| crystal | space group | functional | formation energy per atom [eV/atom] |
|---|---|---|---|
| ordered Cs0.5Rb1.5Te | No. 115 | r²SCAN+rVV10 | -1.20 |
| Sn5SbTe4 | I4/m | r²SCAN+rVV10 | -0.21 |
| YbZn2(PO4)2 | No. 2 | r2SCAN meta-GGA | -2.46 |
| Sr5Ga3 | No. 140 | r2SCAN meta-GGA | -0.38 |
| CsTlAgTe2 | No. 12 | r²SCAN+rVV10 | -0.50 |
| TlNpO4 | No. 15 | r2SCAN meta-GGA | -2.25 |
| Rh6SiB3 | No. 11 | r2SCAN meta-GGA | -0.44 |
| EuGd4N5 | No. 139 | r2SCAN meta-GGA | -1.64 |